DFT results

Formula & Case & Theory & Remark & Result \\
\hline
SiO2 on Si(001) & Si atom (bonded to 3 O at 1.61 to 1.63 Å and 1 S at 2.12 Å; bonded to the added S; 3.2 Å into the amorphous SiO2 from the interface) at a Si dangling bond (backed by three O) with added SH (charge 0; 3.3 Å into the amorphous SiO2 from the interface) in a stack & HSE06 & one small model of the interface & intrinsic-atomic-orbital (IAO) charge of Si (ground state) 1.59 e \\
amorphous In-Ga-Zn oxide (In:Ga:Zn = 1:2:1) & In atom (neighbours O at 2.11, 2.19, 2.19, 2.26, 2.29 and 2.35 Å; nearest metal Ga at 3.12 Å; 4.2 Å from the defect) at an O vacancy holding one H (charge 0; as H on metal; the missing O was bonded to 1 In and 2 Ga; nearest metals In at 1.7 Å, Ga at 1.8 Å, In at 2.7 Å, Ga at 2.8 Å and Ga at 3.3 Å) & LAK on r²SCAN geometries & a learned potential made the glass; it may ionize in a larger cell; this form is never the stable one in HSE06 & net s spin on the atom (in its PAW sphere) 0.005 electrons; net p spin on the atom (in its PAW sphere) 0.002 electrons; net d spin on the atom (in its PAW sphere) 0.000 electrons \\
amorphous In-Ga-Zn oxide (In:Ga:Zn = 1:4:1) & Ga atom (bonded to 4 O and 1 H; to 5 O without the defect; 1.97 Å from the defect) at an O vacancy holding one H (charge +1; as H on metal; the missing O was bonded to 3 Ga; nearest metals Ga at 1.8 Å, Ga at 2.0 Å, Ga at 2.2 Å, Ga at 3.1 Å and Zn at 3.1 Å) & LAK on r²SCAN geometries & such values missed their lab check; a learned potential made the glass & quadrupole coupling C_Q of ⁷¹Ga 20.0 MHz \\
addition reaction MoO2Cl2 + NH3 → MoO(NH2)(OH)Cl2 in the gas phase & - & ωB97X-D3(BJ) & - & Hirshfeld charge on the Mo in the first reactant 0.89 e; H-N distance (reacting bond in the second reactant) 1.01 Å; H-N Mayer bond order (reacting bond in the second reactant) 1.00 \\